At the r²SCAN-D4//ωB97X-D3(BJ) level, the gas-phase silylation Rh(hfac)(CO)2 + SiH4 → Rh(SiH3)(CO)2 + Hhfac (Hhfac: hexafluoroacetylacetone (enol), hfac: hexafluoroacetylacetonate) (remark: not checked against measurements; DFT didn't confirm the whole path; the saddle lies below the separated products; a lower saddle may exist; part of the path wasn't followed, so the barrier may be higher) shows a H(TS) − ΣH(isolated reactants) at 298 K for the singlet path of 89.8 kJ/mol.
According to DD-RSH-CAM, the Ru interstitial in cubic AlIn$_{3}$As$_{4}$ [P-43m, #215] (ordered alloy) (remark: a lower state may be missing; this method missed its lab check) has a lowest stable charge state of 0.00 e.
According to HISS + transition-state theory with r²SCAN prefactors, O vacancy in amorphous Ga–Zn–O with a cation ratio Ga:Zn of 2:1 (mean of the values at the individual sites) (remark: a learned potential made the glass; not checked against measurements; in r2SCAN it would probably ionise first at most sites; a larger cell would probably lower r2SCAN's barrier at some sites) has a log10 of the vacancy hop rate (s⁻¹), lowest-barrier hop, charge state 0, 100 °C of -15.3, a log10 of the vacancy hop rate (s⁻¹), lowest-barrier hop, charge state 0, 250 °C of -6.9 and a log10 of the vacancy hop rate (s⁻¹), lowest-barrier hop, charge state 0, 400 °C of -2.3.
At the PBEsol on HSE06 geometries level, Ge at the N position in GaN (charge +2, spin 3/2, about C3v symmetry, nucleus: Ga with 4 N at 1.92 to 1.96 Å, 5.0 Å from the atom with the most spin, mean of 6 alike) shows a site spin magnetisation (Voronoi-cell integration) of 0.009 electrons.
At the LAK on r²SCAN geometries level, β-Ga$_{2}$O$_{3}$ (space group C2/m) doped with 9.5×10²⁰ cm⁻³ Cl substituting for 1.67% of the O (periodic array of neutral dopants, site beside 3 Ga (1 of them tetrahedral), at the undoped r2SCAN lattice, no spin-orbit coupling) (remark: the same calculation in HSE06 missed its lab check) shows a calculated change in E$_{g}$ on adding as many electrons to the undoped host in jellium of -0.005 eV, an absorption-edge upshift ΔE (undoped host + jellium, same electron concentration n) of 1.024 eV, an optical effective mass of the undoped host with the same number of electrons added in a jellium background of 0.427 m₀ and an unscreened Drude plasma energy with the dopants replaced by jellium at the same free-electron density of 1.75 eV.
According to r²SCAN + T-matrix and Boltzmann transport, Si on As's site in zinc-blende AlAs [F-43m] (charge -1, no free-carrier scattering, 1e20 defects/cm³) (remark: this method missed its lab check on dopants that give free carriers) has an average phonon-defect relaxation rate 1/τ at 0.5 THz, mass mismatch only of 0.0060 ns⁻¹, an average phonon-defect relaxation rate 1/τ at 1 THz, mass mismatch only of 0.099 ns⁻¹, an average phonon-defect relaxation rate 1/τ at 1.5 THz, mass mismatch only of 0.54 ns⁻¹, an average phonon-defect relaxation rate 1/τ at 2 THz, mass mismatch only of 1.9 ns⁻¹, an average phonon-defect relaxation rate 1/τ at 3 THz, mass mismatch only of 15 ns⁻¹ and an average phonon-defect relaxation rate 1/τ at 4 THz, mass mismatch only of 44 ns⁻¹.
According to DFT (r2SCAN), an O atom (neighbours Ga at 1.86 Å (which has 4 O), Ga at 1.87 Å (3 O), Ga at 1.99 Å (4 O); 3.68 Å from the defect) at an O vacancy holding one H (charge 0; as H on metal; the missing O was bonded to 1 In and 2 Ga; nearest metals In at 1.9 Å, Ga at 2.0 Å, Ga at 2.3 Å, Ga at 3.2 Å and Ga at 3.6 Å) in indium gallium oxide (amorphous, 1 In per 5 Ga) (remark: a learned potential made the glass; this form is never the stable one in HSE06) has an integrated s spin density within the atom's PAW sphere of 0.009 electrons and a p-electron spin moment of the atom within its PAW sphere of 0.082 electrons.
At the DD-PBE0 level, interstitial H in amorphous In-Ga oxide (In:Ga = 3:1) (Fermi level at the conduction band minimum, against ½H2) (remark: a learned potential made the glass; not checked against measurements; some of its traps are shallow in r2SCAN, and may ionise in a larger cell) shows a site-to-site variation (standard deviation) of ΔH$_{f}$ for the defect with charge -1 of 0.49 eV and a standard deviation of the formation energy over sites in charge state -1 (only hydride configurations counted for charge -1) of 0.34 eV.
According to a collision-limit estimate on r²SCAN-D4//PBE0-D3(BJ), the gas-phase reaction Hf(GeH3)(NMe2)3 → Hf(NMe2)3 + GeH3 (remark: not checked against measurements) has a log10 of an upper bound on the high-pressure rate constant in s⁻¹ at 200 °C of -13.1, a log10 of an upper bound on the high-pressure rate constant in s⁻¹ at 300 °C of -7.6 and a log10 of an upper bound on the high-pressure rate constant in s⁻¹ at 400 °C of -3.7.
According to optB88-vdW//r²SCAN+rVV10, the reaction [C4H9S]* + Mo(MeCp)(CO)2(NO) → [C4H9S]Mo(MeCp)(CO)(NO)* + CO (Mo(MeCp)(CO)2(NO) = dicarbonyl(methylcyclopentadienyl)(nitrosyl)molybdenum) at a full inhibitor layer of butanethiol (bound by BuSH → C4H9S* + ½ H2; 5.9 per nm²), less one molecule per cell, on Mo(110) (clean surface) (surface cell area 1.54 nm²) (remark: not checked against measurements; from a constrained structure, not a true saddle; the top may be a constrained point on the way into the layer) has a transition-state energy relative to the separated reactants of 1.52 eV.
According to DFT (r2SCAN), an ordered alloy with Pb on 1 of 16 Si sites in Si [Fd-3m] (neutral Si15Pb cell of symmetry F-43m, in tension along [111], other stresses relaxed) (remark: on a coarse k-mesh that may miss the band edges) has a HOMO–LUMO gap at the maximum r2SCAN stress (zero if the dopant introduces carriers) of 0.00 eV.
According to r²SCAN+rVV10, hexafluoroacetylacetone (enol) adsorbed on Ge(100)-(2×1), with one H on each dimer atom (coverage 0.78 per nm², intact) has a surface preparation energy (distortion to the adsorption geometry) of 0.04 eV, a molecular deformation energy on adsorption of 0.01 eV, an interaction energy between the deformed adsorbate and the deformed surface of -0.46 eV and a nonlocal correlation contribution to the adsorption energy (dispersion) of -0.39 eV.
According to PBEsol on r²SCAN+rVV10 geometries, tetragonal (P4mm) PbZr$_{0.5}$Ti$_{0.5}$O$_{3}$(001) sandwiched between short-circuited Al(001) electrodes (17 cation planes thick, ending in (Zr,Ti)O2, ordered alloy, fcc Al strained to fit the film, abrupt single-domain model) (remark: the same calculation in HSE06 missed its lab check; carriers spilled into the film in r2SCAN+rVV10, so barriers and fields reflect a pinned band edge, not the interface) has an E$_{C}$ − E$_{F}$ at the interface that the polarisation points away from of -0.22 eV, an electron barrier Φ$_{e}$ at the interface with positive bound polarization charge of 0.46 eV, a p-type Schottky barrier with polarisation pointing away from the interface of 2.60 eV and a hole Schottky barrier height with polarization pointing toward the interface of 1.92 eV.
According to r²SCAN-D4/SMD//B3LYP-D4, the Ga-As bond-breaking step in wet etching of GaAs (modeled by the Ga(OH)$_{2}$(H$_{2}$O)-AsH$_{2}$ cluster) by liquid water (pure-water hydrolysis, 3 explicit water molecules added) (remark: this method missed its lab check; the change with temperature is unreliable; rough, as its top isn't a saddle; the metal has fewer neighbors than in many solids, so may react far more easily than its film; the metal may hold too few waters; ωB97M-V's barriers on metals are below measured ones) has a log10 of the Eyring rate constant per bond (s⁻¹) in pure water at 80 °C of -1.9 and a log10 of the Eyring rate constant per bond (s⁻¹) in pure water at 160 °C of -0.4.
According to PBEsol on HSE06 geometries, a Si dangling bond (backed by three Si, a centre of the Pb family) (charge +1; 0.5 Å into the Si from the Si/SiO2 interface at the channel's upper face; nearest its centre are Si at 0.0 Å, O at 2.0 Å and Si at 2.3 Å) in a stack of HfO$_{2}$/SiO$_{2}$ gate stack on Si(110) (remark: atoms' shifts narrowly missed their lab check; one small model of the interface) has an initial-state Si 2p core-level shift (CLS) in binding energy due to the defect for a single atom at 3.8 Å from its centre (higher in value of 2 inequivalent sites there) of 0.22 eV, an initial-state contribution to the defect-induced O 1s binding-energy shift of an atom 3.8 Å from the defect's center of 0.57 eV, an initial-state Si 2p core-level shift (CLS) in binding energy due to the defect for a single atom at 3.9 Å from its centre (3rd highest in value of 3 inequivalent sites there) of 0.09 eV, a defect-induced Si 2p XPS binding energy shift in the initial-state approximation for an atom located 3.9 Å from the center of the defect, ranked 2nd of the 3 types there in descending order of value of 0.24 eV and a defect-induced Si 2p XPS binding energy shift in the initial-state approximation for the one atom of the highest-valued of 3 types located 3.9 Å from the center of the defect of 0.32 eV.
At the scalar-relativistic CCSD(T) level, an isolated pair of neutral C and Ca atoms (lowest electronic state found, relative to the separate atoms) (remark: not checked against measurements) shows an interaction energy ΔE$_{int}$ at 0.1 Å of 8950.3 eV, an interaction energy ΔE$_{int}$ at 0.125 Å of 6297.5 eV, an interaction energy ΔE$_{int}$ at 0.15 Å of 4662.5 eV, an interaction energy ΔE$_{int}$ at 0.2 Å of 2785.0 eV, an interaction energy ΔE$_{int}$ at 0.25 Å of 1768.1 eV and an interaction energy ΔE$_{int}$ at 0.3 Å of 1173.8 eV.
According to HISS + one-dimensional multiphonon theory with HSE06 coupling, Sn at the Ga position neighboring the H interstitial in monoclinic ZnGaInO$_{4}$ [P2/m, #10] (ordered cations, spin moment of 1 μB in the +1 charge state and 0 μB in the 0 charge state, with the +1 state in a metastable geometry) (remark: one charge is never the lowest (negative U); the pair isn't bound at some charges; one vibration describes it poorly; near or past the s-wave limit, so it only shows fast capture; such values missed their lab check badly, and real capture can be far faster) has an electron trapping cross-section at 300 K, direct multiphonon mechanism, trap charge +1 before capture of 9.4e-13 cm².
At the ωB97M-V//PBE0-D3(BJ) level, the gas-phase reaction Si(tBu)F3 → SiHF3 + Me2C=CH2 (remark: not checked against measurements) shows a ΔH‡ (298 K), one step of 342.8 kJ/mol, a Gibbs free energy of activation at 298 K and 1 bar (one step) of 342 kJ/mol, a Gibbs free energy of activation at 500 K and 1 bar (one step) of 342 kJ/mol and a Gibbs free energy of activation at 700 K and 1 bar (one step) of 342 kJ/mol.
According to optB88-vdW//rev-vdW-DF2, the reaction CHNH2* → NH2* + CH* on Si-terminated CoSi2(111) (remark: the same calculation in rev-vdW-DF2 missed its lab check) has an intrinsic activation energy of the surface step, from the adsorbed reactant of 0.81 eV.
According to hybrid DFT (HSE06), As at the Si position neighboring F at the O position in low quartz (SiO$_{2}$) (charge -1, spin 1/2, about C1 symmetry, nucleus: O with 1 Si at 1.58 Å and 1 As at 2.04 Å, 2.04 Å from the atom with the most spin) (remark: this charge is never the stable one) has a ¹⁷O A-tensor eigenvalue of smallest magnitude of -21.8 MHz, a ¹⁷O principal hyperfine coupling constant (middle by magnitude) of -23.1 MHz, a largest-magnitude principal value of the ¹⁷O hyperfine tensor of -54.4 MHz and a core spin-polarisation contribution to A$_{iso}$(¹⁷O) of 7.69 MHz.
According to RPBE + defect scattering theory, interstitial O in LuSi [Cmcm] (remark: not checked against measurements) has an isotropic average of the dilute-limit defect resistivity per at.% of 28.5 μΩ cm per at.%.
According to PBEsol ΔSCF on r²SCAN+rVV10 geometries, an F atom (in C4F5; bonded to C; F-C 1.40 Å) of reacted hexafluorobutadiene (split into C4F5 (on Ni and Si) and F (on Si)) on bare, unpassivated NiSi(010) (space group No. 62, Pnma setting, b shortest) (surface coverage 0.89 nm⁻²) (remark: not checked against measurements; the thin slab distorts; the surface is metastable, as it has a lower form; other products may be lower) has a F 1s BE shift (adsorbate-free surface's work function added, ref. C-bound F in C$_{4}$F$_{6}$ gas, 1.35 Å from its non-H neighbor) of -3.90 eV.
At the r²SCAN with half a core hole level, an O atom (of a hydroxyl; neighbours In at 2.22 Å (which has 6 O), In at 2.29 Å (6 O), In at 2.36 Å (7 O); H at 0.971 Å; 0.97 Å from the defect) at interstitial H (charge +1; as a hydroxyl; nearest metals In at 2.7 Å, Ga at 2.7 Å, In at 2.8 Å, In at 2.8 Å and Ga at 3.2 Å) in amorphous 4:2:3 indium-gallium-zinc oxide (broadened by 1 eV, energy scale aligned to the experimental peak of ZnO) (remark: such values missed their lab check; a learned potential made the glass) shows a photon energy at which the O K-edge absorption cross section first reaches 0.25 Mb of 533.84 eV, a center of gravity of the O K-edge absorption from 528 to 548 eV of 539.59 eV, an O K-edge XAS peak position (1st of 2 peaks) of 535.7 eV and an O K-edge absorption peak energy (2nd of 2 peaks) of 540.5 eV.
According to optB88-vdW//rev-vdW-DF2, RhH(PF$_{3}$)$_{3}$/RhSi(011) (MnP-type, Si-terminated, axes b < a < c) (remark: the same calculation in rev-vdW-DF2 missed its lab check) has a formation energy relative to Rh(s), HF(g), PH$_{3}$(g) and H$_{2}$(g) of -8.30 eV.